Simulation summary

Q: What does PBEsol give for the (11-20) surface of FrKCl2 (R-3m) (9.3 Å film)?
A: The surface energy is 0.20 J/m².

Q: What does HISS give for Al2NP (010) (No. 8) (8.7 Å film) (remark: doubtful: it includes the strain energy of another functional's geometry)?
A: The surface energy is 0.99 J/m².

Q: What does r2SCAN give for Sc5Ga2N7 (100) (No. 12) (9.8 Å film) (remark: doubtful: the cell, or its vacuum, may be too small for this result)?
A: The surface energy is 1.61 J/m².

Q: What does mBEEF give for the (010) surface of K2CdSbH (P21/m) (9.6 Å film) (remark: doubtful: it includes the strain energy of another functional's geometry)?
A: The surface energy is 0.31 J/m².

Task: estimate the BEEF-vdW result for the (010) surface of MgNi5P2 (Immm) (15.9 Å film) (remark: doubtful: it includes the strain energy of another functional's geometry).
Answer: surface energy 1.65 J/m²

Q: What does PET-OMAD-S (machine-learned potential) give for Pb4GeTe5 (11-20) (No. 166) (4.5 Å film)?
A: The surface energy is 0.24 J/m².

Q: What does PBEsol+SOC give for TiV2Mn (100) (No. 71) (4.4 Å film) (remark: doubtful)?
A: The surface energy is 2.80 J/m².

Task: estimate the r2SCAN result for ThZrTiO6 (010) (No. 8) (3.9 Å film).
Answer: surface energy 0.93 J/m²

Task: estimate the LDA result for the (010) surface of GaAl4PAs4 (Cm) (4.0 Å film) (remark: doubtful: it includes the strain energy of another functional's geometry).
Answer: surface energy 0.76 J/m²

Q: What does SevenNet-l3i5 (machine-learned potential) give for MgZr3Rh4 (11-20) (No. 166) (6.8 Å film)?
A: The surface energy is 1.14 J/m².

Task: estimate the LDA result for Lu2S2Te (010) (No. 71) (13.1 Å film) (remark: doubtful: it includes the strain energy of another functional's geometry).
Answer: surface energy 0.55 J/m²

Task: estimate the LDA result for Ti5Se4 (101) (No. 87) (12.9 Å film) (remark: doubtful: it includes the strain energy of another functional's geometry).
Answer: surface energy 1.69 J/m²